DFT results

At the GGA-PBE level, SSeZn$_{2}$ in P$\bar{4}$m2 shows an energy relative to the P3m1 phase of -3.64 meV atom⁻¹.
At the GGA-PBE level, silicon carbide in P$\bar{6}$m2 (remark: doubtful: it includes the strain energy of another functional's geometry) shows an energy relative to the P3m1 phase of 1308 meV atom⁻¹.